Sc2Ge [P63/mmc] by DFT-r2SCAN => theoretical band-gap energy 0.00 eV